DFT results

Calculations on a C atom (bonded to 3 H and Pt; C-Pt 2.05 Å; one of 2 alike) of intact adsorbed Pt(MeCp)Me3 on bare Pnma-NiSi(010) (shortest cell edge along b) (coverage 0.89 per nm²) with r²SCAN+rVV10 (remark: the thin slab distorts; the surface is metastable, as it has a lower form; partly dissociated, with a bond stretched by over 18%; at best metastable, as a reacted form is lower) yield a bond length C-H of 1.09 Å and a height above the adsorbate-free surface's top heavy atom of 3.2 Å.